silicon (001)-2x1 passivated with hydrogen except at the sites involved, reaction SnCl2(g) → SnCl2* (addition to dangling bonds; the Sn atom bridges the two sites) at the two atoms of one dimer (bare Si and bare Si), periodic cell with a 2.36 nm² cross section
functional: r²SCAN+rVV10
length of the new Sn-Si bond in the product (shorter of two): 2.59 Å
length of the new Sn-Si bond in the product (longer of two): 2.59 Å